Simulation summary

1. Cu2Ga3 (space group P-3m1, No. 164): HSE heat of formation -0.1 eV/atom
2. LaRu2Ge2 (space group I4/mmm): MACE-MPA-0 (machine-learned potential) heat of formation -0.7 eV/atom
3. MgCdZn2O4 (space group I-42m, No. 121): r²SCAN heat of formation -1.8 eV/atom
4. Ca2BiBr (space group R-3m, No. 166): PET-MAD-S 1.6 (machine-learned potential) heat of formation -1.5 eV/atom
5. PbMgSe2 (space group R3m, No. 160): MS-PBEl (remark: doubtful: it includes the strain energy of another functional's geometry) heat of formation -0.8 eV/atom
6. Mo3CuAl2 (space group P2/m, No. 10): PET-OMat-S (machine-learned potential) heat of formation 0.0 eV/atom
7. FrCs2I2Br (space group Cm, No. 8): GGA-PBEsol heat of formation -1.7 eV/atom
8. Zr3Ga (space group Pm-3n, No. 223): HSE (remark: doubtful: it includes the strain energy of another functional's geometry) heat of formation -0.3 eV/atom
9. MnPtO4 (space group P-1, No. 2): r2SCAN+rVV10 heat of formation -1.3 eV/atom
10. BaSr2As2 (space group P-3m1): r²SCAN heat of formation -1.4 eV/atom
11. Zn7Al (space group P-6m2, No. 187): PET-MAD-S 1.6 (machine-learned potential) heat of formation 0.0 eV/atom
12. Cu3Al (space group P4/mmm, No. 123): SevenNet-l3i5 (machine-learned potential) heat of formation -0.2 eV/atom [observed: Cu3Al (phase not stated): formation enthalpy = -16.8 kcal/mol (298 K)]